crystal, symmetry, theory, maximum magnetic moment on an individual atom [Bohr magnetons], μ_0M_s [T], magnitude of the spin polarisation of the Fermi-level density of states [%], min(E_non-FM) − EFM [meV per magnetic atom], lab value
hexagonal europium telluride EuTe, P63/mmc, GGA-PBE, 6.86, 1.15, 100, 12, "EuTe (NaCl type, Fm-3m): ordered moment 6.94 μB (for Eu, extrapolated to 0 K)"